Calculated properties

Formula & System & Method & Remark & ⁷¹Ga quadrupolar coupling constant C_Q [MHz] & Quadrupole asymmetry parameter η \\
\hline
low-density amorphous InGaZnO$_4$ (4.75 g/cm³) & Ga atom (bonded to 4 O; 3.94 Å from the defect) at an O vacancy holding one H (charge +1; as H on metal; the missing O was bonded to 1 Ga and 2 Zn; nearest metals Ga at 1.8 Å, Zn at 2.1 Å, Zn at 2.8 Å, In at 3.1 Å and Ga at 3.7 Å) & r²SCAN & such values missed their lab check; a learned potential made the glass; the sign means little, as η is near 1 & 10.6 & 0.92 \\